Calculated properties

## surface reaction SiH2Cl2* → SiH2Cl* + Cl* on silicon-terminated NbSi2(10-12) precovered with 7.8 CH3/nm², 1.53 nm² cell
rev-vdW-DF2 results
remark: this method missed its lab check on clean surfaces' barriers; the surface itself rearranges; the layer rearranges into a higher form than its reference, and a lower one may exist; may include a further rebuilding of the surface; it binds differently on the clean surface
E_TS(covered) − E_TS(clean), both relative to the gas phase: 1.34 eV

## reaction Ru(C6H6)(chd)* → Ru(cyclo[CCHCHCHCHCH])(chd)* + H* on Al-terminated RuAl(100) precovered with 22.3 Ru per nm², 1.61 nm² cell, chd: 1,3-cyclohexadiene
optB88-vdW//rev-vdW-DF2 results
remark: the same calculation in rev-vdW-DF2 missed its lab check on clean surfaces' barriers; the barrier may be far too high, as the path may not begin at the reactant's lowest pose; the program warned about an electronic state; the search may have missed a lower arrangement of the layer; a lower path, on which other bonds change too, may exist; the barrier may be too low, as DFT didn't follow the whole path; it binds differently on the clean surface
E_TS(covered) − E_TS(clean), both relative to the gas phase: -5.03 eV

## surface reaction Ir(CH2CHCH2)3(ads) + O(ads) → Ir(CH2CHCH2)2(CH2CHCH)(ads) + OH(ads) on Ir(111) bearing 7.4 preadsorbed O per nm², 1.61 nm² cell
optB88-vdW//rev-vdW-DF2 results
remark: the same calculation in rev-vdW-DF2 missed its lab check on clean surfaces' barriers; the barrier may be far too high, as the path may not begin at the reactant's lowest pose; it binds differently on the clean surface; the clean surface's cell may differ in width
E_TS(covered) − E_TS(clean), both relative to the gas phase: 1.24 eV

## reaction Ru(CH3)Cp(CO)2* + H* → RuCp(CO)2* + CH4* on Ru(0001) precovered with 10.1 H per nm², 1.59 nm² cell
optB88-vdW//rev-vdW-DF2 results
remark: the same calculation in rev-vdW-DF2 missed its lab check on clean surfaces' barriers; the search may have missed a lower arrangement of the layer; the clean surface's value is doubtful; the clean surface's cell may differ in width
E_TS(covered) − E_TS(clean), both relative to the gas phase: 0.29 eV

## reaction ScCp2Cl* → ScCp2* + Cl* on Al/Sc-terminated Al3Sc(111) precovered with 15.3 Al per nm², 2.03 nm² cell
r²SCAN+rVV10//rev-vdW-DF2 results
remark: the same calculation in rev-vdW-DF2 missed its lab check on clean surfaces' barriers; the surface itself rearranges; the layer rearranges into a higher form than its reference, and a lower one may exist; only an estimate, as no saddle converged; it binds differently on the clean surface
E_TS(covered) − E_TS(clean), both relative to the gas phase: 0.40 eV

## reaction Ni(acac)2* → Ni(acac)* + acac* on Ni/Si-terminated NiSi(111) precovered with 2.6 Si per nm², 1.54 nm² cell, acac: acetylacetonate
RPBE//rev-vdW-DF2 results
remark: DFT didn't follow the whole path; it binds differently on the clean surface; the clean surface's value is doubtful; the top lies below the separated reactants or products
E_TS(covered) − E_TS(clean), both relative to the gas phase: 0.31 eV

## the reaction SiH2Cl2* → SiH2Cl* + Cl* on Ru/Si-terminated CsCl-type RuSi(110) precovered with 14.4 Si per nm², 0.97 nm² cell
RPBE//rev-vdW-DF2 results
remark: it binds differently on the clean surface
E_TS(covered) − E_TS(clean), both relative to the gas phase: 1.20 eV

## reaction (CH3)2NNH2* → N(CH3)2* + NH2* on Rh(111) precovered with 1.9 (MeCp) per nm², 1.57 nm² cell
RPBE//rev-vdW-DF2 results
remark: the clean surface's cell may differ in width
E_TS(covered) − E_TS(clean), both relative to the gas phase: 0.73 eV

## reaction Mo(cyclo[C(CH2)CHCHCHCHCH])(PhMe)* → Mo(PhMe)* + cyclo[C(CH2)CHCHCHCHCH]* on Mo(110) precovered with 9.1 O per nm², 1.75 nm² cell
r²SCAN+rVV10//rev-vdW-DF2 results
remark: the same calculation in rev-vdW-DF2 missed its lab check on clean surfaces' barriers; the saddle has no imaginary mode on a rigid slab; the clean surface was searched harder than the layer; the saddle is mainly another motion than the bond's breaking; it binds differently on the clean surface; the clean surface's cell may differ in width
E_TS(covered) − E_TS(clean), both relative to the gas phase: 2.29 eV

## the reaction Si2Cl6* → 2 SiCl3* on Si-terminated C54-TiSi2(111) precovered with 3.7 CH3CH(CH3)O per nm², 1.36 nm² cell
r²SCAN+rVV10//rev-vdW-DF2 results
remark: the same calculation in rev-vdW-DF2 missed its lab check on clean surfaces' barriers; the barrier may be too high, as the path starts above the reactants' lowest state; the surface itself rearranges; the layer rearranges into a higher form than its reference, and a lower one may exist; only an estimate, as no saddle converged; the clean surface's value is doubtful
E_TS(covered) − E_TS(clean), both relative to the gas phase: 0.78 eV

## reaction SiH3CH3* → SiH2CH3* + H* on Si-terminated PtSi(011) (axes b < a < c) precovered with 3.8 CH3 per nm², 1.58 nm² cell
r²SCAN+rVV10//rev-vdW-DF2 results
remark: the same calculation in rev-vdW-DF2 missed its lab check on clean surfaces' barriers; it binds differently on the clean surface
E_TS(covered) − E_TS(clean), both relative to the gas phase: 0.15 eV

## the reaction Ta(CH3)3Cl2* → Ta(CH3)3Cl* + Cl* on Al-terminated Al3Ta(110) precovered with 17.2 Al per nm², 1.4 nm² cell
optB88-vdW//rev-vdW-DF2 results
remark: the same calculation in rev-vdW-DF2 missed its lab check on clean surfaces' barriers; it binds differently on the clean surface
E_TS(covered) − E_TS(clean), both relative to the gas phase: 0.14 eV

## reaction SiHCl3* → SiHCl2* + Cl* on Si-terminated IrSi(011) (axes b < a < c) precovered with 7.6 Cl per nm², 1.57 nm² cell
RPBE//rev-vdW-DF2 results
remark: the layer rearranges into a higher form than its reference, and a lower one may exist; the clean surface's value is doubtful
E_TS(covered) − E_TS(clean), both relative to the gas phase: 3.08 eV

## reaction Co(tmeda)Cl2* → Co(tmeda)Cl* + Cl* on Si-terminated CoSi2(111) precovered with 8.1 Cl per nm², 1.49 nm² cell, tmeda: tetramethylethylenediamine
r²SCAN+rVV10//rev-vdW-DF2 results
remark: the same calculation in rev-vdW-DF2 missed its lab check on clean surfaces' barriers; the barrier may be far too high, as the path may not begin at the reactant's lowest pose; the surface itself rearranges; the clean surface was searched harder than the layer; only an estimate, as no saddle converged; it binds differently on the clean surface
E_TS(covered) − E_TS(clean), both relative to the gas phase: 3.43 eV

## reaction Ni(CH2CHCH2)(Cp)* → Ni(cyclo[CCHCHCHCH])(CH2CHCH2)* + H* on Al/Ni-terminated NiAl(110) precovered with 22.4 Ni per nm², 0.94 nm² cell
rev-vdW-DF2 results
remark: this method missed its lab check on clean surfaces' barriers; the barrier may be too high, as the path starts above the reactants' lowest state; only an estimate, as no saddle converged; it binds differently on the clean surface
E_TS(covered) − E_TS(clean), both relative to the gas phase: -2.34 eV

## surface step HCl_ads → Cl_ads + H_ads on Mo3Si(110) (Si-terminated) with 8.9 C per nm² preadsorbed, 1.35 nm² cell
r²SCAN+rVV10//rev-vdW-DF2 results
remark: the same calculation in rev-vdW-DF2 missed its lab check on clean surfaces' barriers; the surface itself rearranges; may include a further rebuilding of the surface; the clean surface's value is doubtful
E_TS(covered) − E_TS(clean), both relative to the gas phase: 0.15 eV

## surface reaction SiH2Cl2_ad → SiH2Cl_ad + Cl_ad on Si-terminated TaSi2(10-12) in the presence of 15.7 coadsorbed F per nm², 1.53 nm² cell
r²SCAN+rVV10//rev-vdW-DF2 results
remark: the same calculation in rev-vdW-DF2 missed its lab check on clean surfaces' barriers; the layer has a lower arrangement that the search missed; the surface itself rearranges; counts from the reactant's rearranged layer; the top may be too high, as its layer is in a higher form than the reactant's; the search may have missed a lower arrangement of the layer; may include a further rebuilding of the surface; it binds differently on the clean surface
E_TS(covered) − E_TS(clean), both relative to the gas phase: 3.50 eV

## bond cleavage in SiHCl3* yielding SiCl3* and H* on the Co/Si-terminated (100) facet of CoSi decorated with Si adatoms at 13.7 nm⁻², 1.17 nm² cell
r²SCAN+rVV10//rev-vdW-DF2 results
remark: the same calculation in rev-vdW-DF2 missed its lab check on clean surfaces' barriers; the slab's lower magnetic state isn't used; it binds differently on the clean surface; the clean surface's value is doubtful
E_TS(covered) − E_TS(clean), both relative to the gas phase: 1.65 eV

## surface reaction Ir(C2H4)* ⟶ Ir* + C2H4* over mixed Al–Ir-terminated IrAl (110) bearing 5.9 AlCl per nm² of precoverage, 1.02 nm² cell
r²SCAN+rVV10//rev-vdW-DF2 results
remark: the same calculation in rev-vdW-DF2 missed its lab check on clean surfaces' barriers; the layer rearranges into a higher form than its reference, and a lower one may exist; only an estimate, as no saddle converged; the clean surface's value is doubtful
E_TS(covered) − E_TS(clean), both relative to the gas phase: -0.99 eV